Calculations on a (11-20)-oriented surface of CuGa2SiN4 (space group P-6m2) (8.0 Å film) with DFT-PBEsol yield a surface energy of 1.72 J m-2. With PET-OMat-S (machine-learned potential), we obtain for the (110) surface of TaTiRu2 (space group P4/mmm) (6.6 Å film) a surface energy of 2.28 J m-2. With DFT-r2SCAN, we obtain for a (110)-oriented surface of AuInSn2 (space group P4/mmm) (9.7 Å film) (remark: doubtful: it includes the strain energy of another functional's geometry) a surface energy of 0.31 J m-2. With DFT-PBEsol, we obtain for a (001)-oriented surface of CoSbS (space group Pbca) (11.5 Å film) a surface energy of 0.88 J m-2. Calculations on a (100)-oriented surface of SiGeO4 (space group Cmmm) (12.3 Å film) with DFT-PBEsol (remark: doubtful: it includes the strain energy of another functional's geometry) yield a surface energy of 1.27 J m-2. With MACE-MPA-0 (machine-learned potential), we obtain for a (010)-oriented surface of Y2ScNbO7 (space group Cm) (4.8 Å film) a surface energy of 1.34 J m-2. With SevenNet-l3i5 (machine-learned potential), we obtain for a (110)-oriented surface of chalcopyrite AgGaSe2 (space group I-42d) (6.3 Å film) a surface energy of 0.29 J m-2. Calculations on the (100) surface of Al3As2Sb (space group Imm2) (8.3 Å film) with DFT-PBEsol yield a surface energy of 0.70 J m-2. Calculations on a (001)-oriented surface of eta-AuSn4 (space group Ccce) (6.7 Å film) with SevenNet-l3i5 (machine-learned potential) yield a surface energy of 0.26 J m-2. With PET-OMAD-S (machine-learned potential), we obtain for a (001)-oriented surface of WMo2 (space group Fmmm) (20.0 Å film) a surface energy of 3.00 J m-2. Calculations on the (0001) surface of TiGe (space group P63/mmc) (10.1 Å film) with DFT-r2SCAN (remark: doubtful: it includes the strain energy of another functional's geometry) yield a surface energy of 1.28 J m-2. Calculations on a (11-20)-oriented surface of MgZnSe2 (space group P3m1) (8.3 Å film) with PET-MAD-S 1.6 (machine-learned potential) yield a surface energy of 0.43 J m-2. Calculations on a (10-10)-oriented surface of AlN (8.1 Å film) with MEAM (force field) yield a surface energy of 1.61 J m-2. With PET-MAD-S 1.6 (machine-learned potential), we obtain for the (10-10) surface of Ru2B3 (space group P63/mmc) (5.0 Å film) a surface energy of 2.85 J m-2. Calculations on a (110)-oriented surface of Y2Sc2InN5 (space group I4/mmm) (9.5 Å film) with SevenNet-0 (machine-learned potential) yield a surface energy of 0.82 J m-2. Calculations on the (10-10) surface of NbReSi (space group P-62m) (17.7 Å film) with DFT-PBE (remark: doubtful: it includes the strain energy of another functional's geometry) yield a surface energy of 2.56 J m-2.